Calculated properties

r²SCAN run on Mg4Ti7VO16 in R-3m finished: formation enthalpy = -3.08 eV/atom
r²SCAN run on trigonal AlGa₂Pt₂ in No. 156 finished: formation enthalpy = -0.79 eV/atom
optB86b-vdW run on PbS in P4/nnc finished: formation enthalpy = -0.55 eV/atom; vs lab value: PbS (Fm-3m): formation enthalpy = -23.5 kcal/mol (298 K)
r2SCAN+U run on monoclinic VAlO₄ in No. 13 finished: formation enthalpy = -2.76 eV/atom
r²SCAN run on orthorhombic CdNi in No. 65, nonmagnetic calculation finished: formation enthalpy = 0.07 eV/atom
HSE run on orthorhombic MoY₂O₆ in No. 68 finished: formation enthalpy = -3.00 eV/atom
r²SCAN run on tetragonal BiIr₂Y₅ in No. 140 finished: formation enthalpy = -0.84 eV/atom
r²SCAN run on tetragonal VRuO₄ in No. 113 finished: formation enthalpy = -1.91 eV/atom
r2SCAN+rVV10 run on W3Mn in Fm-3m finished: formation enthalpy = 0.16 eV/atom
r²SCAN run on NaAgTa2O6 in R3 finished: formation enthalpy = -2.56 eV/atom
LDA run on trigonal MoKO₂F in No. 152 finished: formation enthalpy = -2.46 eV/atom
r2SCAN+rVV10 run on orthorhombic CdAsP in No. 33 finished: formation enthalpy = -0.12 eV/atom